DFT results

the aqueous cleavage of the Sn-O bond of Sn(OH)3-OSn(OH)3 (a cluster model of SnO2) by H3PO4, 3 further explicit waters, etchant at 1 mol/L, a path on which the metal first binds the new group / ωB97M-V/SMD//B3LYP-D4 (remark: this method missed its lab check; rough, as its top isn't a saddle; the metal has fewer neighbors than in many solids, so may react far more easily than its film; the metal may hold too few waters; ωB97M-V's barriers on metals are below measured ones; forms with a further bridge, which can be much lower, were left out) / effective activation Gibbs energy at 25 °C (maximum rise above the lowest preceding minimum, reactants included): 49.1 kJ/mol / lg(k/s⁻¹) per bond from Eyring theory at 25 °C and c(etchant) = 1 mol/L: 4.2
Ge–H bond cleavage in the germanium cluster model GeH(GeH₃)F-H by HF₂⁻ in aqueous solution, 3 more waters included explicitly, 1 mol dm⁻³ etchant, proceeds directly with no adduct / PBE0-D3(BJ)/SMD//B3LYP-D4 (remark: this method missed its lab check; ωB97M-V's barriers for Ge and SiGe are far above those from measured etch rates) / effective activation Gibbs energy at 25 °C (maximum rise above the lowest preceding minimum, reactants included): 124.4 kJ/mol / lg(k/s⁻¹) per bond from Eyring theory at 25 °C and c(etchant) = 1 mol/L: -9.0
aqueous-phase Si–N bond rupture by HF at a corner Si(NH₂)-NH linkage (silicon nitride modelled as a Si₄(NH)₆ cage with H on its other corners), 3 more waters included explicitly, 1 mol dm⁻³ etchant, proceeds directly with no adduct / ωB97M-V/SMD//B3LYP-D4 (remark: this method missed its lab check; ωB97M-V's Si-N barriers are far below those from measured etch rates) / effective activation Gibbs energy at 25 °C (maximum rise above the lowest preceding minimum, reactants included): 9.5 kJ/mol / lg(k/s⁻¹) per bond from Eyring theory at 25 °C and c(etchant) = 1 mol/L: 11.1
Ge–Si hydrolysis (cluster: GeH(GeH₃)₂-SiH₃, model for: SiGe, reagent and solvent: water), direct mechanism in pure water, no adduct, 3 extra explicit H2O / LC-ωPBE-D3(BJ)/SMD//B3LYP-D4 (remark: this method missed its lab check; ωB97M-V's barriers for Ge and SiGe are far above those from measured etch rates) / effective activation Gibbs energy at 25 °C (maximum rise above the lowest preceding minimum, reactants included): 215.9 kJ/mol / log10 of the Eyring rate constant per bond (s⁻¹) in pure water at 25 °C: -25.0
aqueous oxidation of the Si-Si bond of SiH2-SiH2 in the ring SiH2(SiH2)3 (a cluster model of amorphous silicon) by HO2⁻, extra explicit H2O: 3, etchant: 1 mol/L, reaction type: multistep oxidation / PBE0-D3(BJ)/SMD//B3LYP-D4 (remark: this method missed its lab check) / activation free energy at 25 °C (largest rise from the reactants or any earlier minimum, on or off the pathway): 33.5 kJ/mol / lg(k/s⁻¹) per bond from Eyring theory at 25 °C and c(etchant) = 1 mol/L: 6.9
aqueous cleavage of the Si-O bond of Si(CH3)2(CH2OC(O)(C(CH3)(=CH2)))-OCH2CH3 by OH⁻, 3 added explicit waters, c(etchant) = 1 mol/L, along the associative path / ωB97M-V/C-PCM//B3LYP-D4 (remark: this method missed its lab check) / effective activation Gibbs energy at 25 °C (maximum rise above the lowest preceding minimum, reactants included): 59.1 kJ/mol / lg(k/s⁻¹) per bond from Eyring theory at 25 °C and c(etchant) = 1 mol/L: 2.4
the aqueous cleavage of the Ga-O bond of Ga(OH)F(H2O)-OGa(OH)2(H2O) (a cluster model of Ga2O3) by H2O2 (keeping its O-O bond), 3 further explicit waters, etchant at 1 mol/L, a path on which the metal first binds the new group / ωB97M-V/C-PCM//B3LYP-D4 (remark: this method missed its lab check; the metal has fewer neighbors than in many solids, so may react far more easily than its film; the metal may hold too few waters; ωB97M-V's barriers on metals are below measured ones; forms with a further bridge, which can be much lower, were left out) / effective activation Gibbs energy at 25 °C (maximum rise above the lowest preceding minimum, reactants included): 40.5 kJ/mol / lg(k/s⁻¹) per bond from Eyring theory at 25 °C and c(etchant) = 1 mol/L: 5.7
aqueous cleavage of the Sb-O bond of Sb(OH)2-OSb(OH)2 (a cluster model of the native oxide of a III-V compound of Sb) by HF2⁻, plus 3 explicit H2O, etchant conc. 1 M, proceeding associatively on a path other than the lowest found / LC-ωPBE-D3(BJ)/SMD//B3LYP-D4 (remark: this method missed its lab check; rough, as a constrained structure stands in for a saddle) / effective activation Gibbs energy at 25 °C (maximum rise above the lowest preceding minimum, reactants included): 32.5 kJ/mol
silicon nitride wet-etch step in which aqueous F⁻ with NH₄⁺ breaks the Si-N bond of the model cluster Si(NHSiH₃)₂F-NHSiH₃, with 3 extra water molecules treated explicitly, 1 mol L⁻¹ preassembled etchant, via an associative pathway / PBE0-D3(BJ)/SMD//B3LYP-D4 (remark: this method missed its lab check; ωB97M-V's Si-N barriers are far below those from measured etch rates) / effective activation Gibbs energy at 25 °C (maximum rise above the lowest preceding minimum, reactants included): 48.0 kJ/mol / log10(k_Eyring/s⁻¹) per bond at 25 °C with 1 mol/L pre-associated etchant: 4.4
aqueous-phase scission of the silicon–nitrogen bond in Si(CH₃)(NH₂)₂-NHSiH₃ (a molecular model for SiCN) by the OH⁻ ion, plus 3 explicit H2O, etchant conc. 1 M, proceeding associatively on a path other than the lowest found / LC-ωPBE-D3(BJ)/SMD//B3LYP-D4 (remark: this method missed its lab check; ωB97M-V's Si-N barriers are far below those from measured etch rates) / effective activation Gibbs energy at 25 °C (maximum rise above the lowest preceding minimum, reactants included): 79.1 kJ/mol
oxidative attack of HO₂⁻ on the Si–Si bond of the SiH(SiH₃)₂–SiH₃ cluster model of Si in water, extra explicit H2O: 3, etchant: 1 mol/L, reaction type: multistep oxidation / LC-ωPBE-D3(BJ)/SMD//B3LYP-D4 (remark: this method missed its lab check) / effective activation Gibbs energy at 25 °C (maximum rise above the lowest preceding minimum, reactants included): 62.6 kJ/mol / lg(k/s⁻¹) per bond from Eyring theory at 25 °C and c(etchant) = 1 mol/L: 1.8
Si-Si cleavage reaction between F⁻(aq) and the SiH₂(SiH₃)-SiH₃ cluster model of silicon, 3 added explicit waters, c(etchant) = 1 mol/L, along the associative path / LC-ωPBE-D3(BJ)/SMD//B3LYP-D4 (remark: this method missed its lab check; rough, as its top isn't a saddle) / effective activation Gibbs energy at 25 °C (maximum rise above the lowest preceding minimum, reactants included): 122.0 kJ/mol / lg(k/s⁻¹) per bond from Eyring theory at 25 °C and c(etchant) = 1 mol/L: -8.6